DFT results

formula	space group	case	theory	remark	result
beta-Si3N4	P6_3/m	substitutional C impurity at the N site, 2c N site (threefold axis), q = +1, C off-site, no free-carrier scattering, 1×10²⁰ cm⁻³, direction-averaged	HSE06 (partly with r2SCAN force constants) + T-matrix and Boltzmann transport	the same calculation in r2SCAN missed its lab check on dopants that give free carriers; this method makes the pure crystal's conductivity far too high	LTC at 300 K with the defect modelled solely by its mass difference ΔM 203 W/m·K
3C-SiC	-	substitutional Re impurity at the C site, Q = +1 e, N_unpaired = 2, off-site relaxation of Re, free-carrier scattering omitted, N_defect = 1 x 10^20 cm^-3	PBEsol (partly with r2SCAN force constants) + T-matrix and Boltzmann transport	the same calculation in r2SCAN missed its lab check on dopants that give free carriers; leaves out scattering by the defect's spin or reorientation; from a small supercell, whose images affect the defect strongly	LTC at 300 K with the defect modelled solely by its mass difference ΔM 155 W/m·K
α-Ga2O3	R-3c	substitutional C impurity at the O site, q = -1, S = 1/2, no electron-phonon scattering, orientational average	r2SCAN + T-matrix and Boltzmann transport	this method missed its lab check on dopants that give free carriers; the defect's scattering is probably a little low; leaves out scattering by the defect's spin or reorientation; the change in the bonds probably reaches beyond the atoms calculated	κL at 300 K with 1 × 10¹⁷ defects/cm³ 16.3 W/m·K; lattice thermal conductivity (LTC) with 1 × 10^18 defects/cm^3 at T = 300 K 16.3 W/m·K; κph (T = 300 K, n_def = 1 × 10¹⁹ cm⁻³) 16.2 W/m·K; phonon thermal conductivity at 300 K and a defect density of 1 × 10²⁰ cm⁻³ 15.4 W/m·K; kL (300 K, defect conc. 1e21 cm⁻³) 11.6 W/m·K
zinc-blende ZnSe	-	substitutional As impurity at the Se site, defect charge -1, carrier-phonon scattering not included	PBEsol (partly with r2SCAN force constants) + T-matrix and Boltzmann transport	the same calculation in r2SCAN missed its lab check on dopants that give free carriers; the defect's scattering is probably a little low; the change in the bonds probably reaches beyond the atoms calculated	κL at 300 K with 1 × 10¹⁷ defects/cm³ 18.2 W/m·K; lattice thermal conductivity (LTC) with 1 × 10^18 defects/cm^3 at T = 300 K 18.1 W/m·K; κph (T = 300 K, n_def = 1 × 10¹⁹ cm⁻³) 18.1 W/m·K; phonon thermal conductivity at 300 K and a defect density of 1 × 10²⁰ cm⁻³ 17.3 W/m·K; kL (300 K, defect conc. 1e21 cm⁻³) 13.8 W/m·K
hexagonal GaN	-	substitutional Ce impurity at the Ga site, defects of charge +1, no scattering by free electrons or holes, mean over crystal directions	HSE06 (partly with r2SCAN force constants) + T-matrix and Boltzmann transport	the same calculation in r2SCAN missed its lab check on dopants that give free carriers; the defect's scattering is probably a little low	κL at 300 K with 1 × 10¹⁷ defects/cm³ 237 W/m·K; lattice thermal conductivity (LTC) with 1 × 10^18 defects/cm^3 at T = 300 K 226 W/m·K; κph (T = 300 K, n_def = 1 × 10¹⁹ cm⁻³) 182 W/m·K; phonon thermal conductivity at 300 K and a defect density of 1 × 10²⁰ cm⁻³ 92.6 W/m·K; kL (300 K, defect conc. 1e21 cm⁻³) 28.4 W/m·K
wurtzite AlN	P6_3mc	Ti at an interstitial site, 1 × 10^20 defects per cm^3, each with charge +2 and 2 unpaired electrons, no scattering by free carriers, mean over crystal directions	HSE06 (partly with r2SCAN force constants) + T-matrix and Boltzmann transport	the same calculation in r2SCAN missed its lab check on dopants that give free carriers; the defect's scattering is probably a little low; leaves out scattering by the defect's spin or reorientation	lattice thermal conductivity κL at 300 K with the defect modeled as a massless force-constant perturbation 177 W/m·K
zinc-blende GeSi	F-43m	Au on Ge's site, ordered model, charge +1, no free-carrier scattering, 1e20 defects/cm³	HSE06 (partly with r2SCAN force constants) + T-matrix and Boltzmann transport	the same calculation in r2SCAN missed its lab check on dopants that give free carriers; rough, as its electronic state depends on the k-points; the real, disordered material conducts heat much less well; rough, as an atom is too loosely held to be harmonic; the force constants are rough	LTC at 300 K with the defect modelled solely by its mass difference ΔM 48.8 W/m·K; lattice thermal conductivity at 300 K with defect scattering from force-constant changes only 23.1 W/m·K
bixbyite In2O3	Ia-3	As on O's site, charge +3, As relaxed off the site, like an interstitial beside a vacancy, no free-carrier scattering, 1e20 defects/cm³	HSE06 (partly with r2SCAN force constants) + T-matrix and Boltzmann transport	the same calculation in r2SCAN missed its lab check on dopants that give free carriers	LTC at 300 K with the defect modelled solely by its mass difference ΔM 12.5 W/m·K
ZnInGaO4	R3m	Na on In's site, ordered model, neutral, 1e20 defects/cm³, averaged over directions	PBEsol (partly with r2SCAN force constants) + T-matrix and Boltzmann transport	the same calculation in r2SCAN missed its lab check; the real, disordered material conducts heat much less well	phonon thermal conductivity kph at 300 K for a Casimir length of 20 nm 4.31 W/m·K; phonon thermal conductivity kph at 300 K for a Casimir length of 100 nm 6.63 W/m·K; phonon thermal conductivity kph at 300 K for a Casimir length of 1000 nm 10.3 W/m·K
zinc-blende GaAs	F-43m	Zr on Ga's site, neutral, 1 unpaired electron, 1e20 defects/cm³	r2SCAN + T-matrix and Boltzmann transport	this method missed its lab check; leaves out scattering by the defect's spin or reorientation	LTC at 300 K with the defect modelled solely by its mass difference ΔM 40.6 W/m·K; lattice thermal conductivity at 300 K with defect scattering from force-constant changes only 16.2 W/m·K